Calculated properties

C-type yttrium oxide, Si–vacancy defect pair (Si_Y–V_O), charge 0, spin 1/2, on the Y site with 6 O at a mean 2.28 Å, about C1 symmetry, nucleus: Y with 5 O at 2.17 to 2.33 Å, 3.95 Å from the atom with the most spin
functional: HSE06
remark: this charge is never the stable one; the isotropic part lacks core polarization
⁸⁹Y isotropic hyperfine coupling constant: -19.8 MHz
anisotropic ⁸⁹Y hyperfine parameter b (A∥ = a + 2b): -2.17 MHz

corundum (alumina), Cl–Y defect pair (Cl_O–Y_Al), charge +2, spin 1/2, about C1 symmetry, nucleus: Y with 9 O at 2.07 to 3.01 Å and 1 Cl at 2.55 Å, part of the defect, 4.1 Å from the atom with the most spin
functional: DD-PBE0 on HSE06 geometries
remark: the isotropic part lacks core polarization
⁸⁹Y isotropic hyperfine coupling constant: -9.10 MHz
anisotropic ⁸⁹Y hyperfine parameter b (A∥ = a + 2b): -2.59 MHz

aluminum nitride (AlN), Ti–Y defect pair (Ti_Al–Y_Al), charge -1, spin 1, about Cs symmetry, nucleus: Y with 5 N at 2.12 to 2.80 Å, part of the defect, 3.11 Å from the atom with the most spin
functional: PBEsol on HSE06 geometries
remark: hardly checked against measurements for such a metal; the isotropic part lacks core polarization
⁸⁹Y isotropic hyperfine coupling constant: 0.81 MHz
anisotropic ⁸⁹Y hyperfine parameter b (A∥ = a + 2b): -0.51 MHz

HfSiO4 (I41/amd), Y on Hf's site, charge 0, spin 1/2, about C1 symmetry, nucleus: Y with 8 O at 2.21 to 2.39 Å, part of the defect, 4.8 Å from the atom with the most spin
functional: HSE06
remark: the defect's images may have set the spin's place; the isotropic part lacks core polarization
⁸⁹Y isotropic hyperfine coupling constant: -1.90 MHz
anisotropic ⁸⁹Y hyperfine parameter b (A∥ = a + 2b): -0.74 MHz

monoclinic hafnium oxide, Sn–Y defect pair (Sn_Hf–Y_Hf), charge +1, spin 1, about C1 symmetry, nucleus: Y with 7 O at 2.20 to 2.38 Å, part of the defect, 2.25 Å from the atom with the most spin
functional: PBEsol on HSE06 geometries
remark: the isotropic part lacks core polarization
⁸⁹Y isotropic hyperfine coupling constant: -2.36 MHz
anisotropic ⁸⁹Y hyperfine parameter b (A∥ = a + 2b): -1.55 MHz